We ran GGA-PBEsol on a neutral P vacancy (site 2 of 3) in Al8P3As4Sb [Pm] (64-atom cell, from the pure elements) and found that its formation energy is 3.57 eV.
We ran GGA-PBEsol on a neutral Fe-on-Co antisite (next to 6 Co, 7 Fe and 1 Pt) in Fe5Co7Pt2 [C2/m] (28-atom cell, from the pure elements) (remark: doubtful: it relaxed to a cell whose proportions differ from the given one's by over 8%) and found that its formation energy is 0.08 eV.
When In_Sb^0 in ordered In0.75Ga0.25As0.75Sb0.25 [#160] (32-atom cell, from the pure elements) is calculated with GGA-PBEsol (remark: doubtful), the formation energy is 1.19 eV.
When a neutral Cl vacancy (next to 3 Cd) in a sheet of MgCd2Cl6 (27-atom cell, from the pure elements) is calculated with PBEsol+D3 (remark: doubtful: it includes the strain energy of another functional's geometry), the formation energy is 3.83 eV.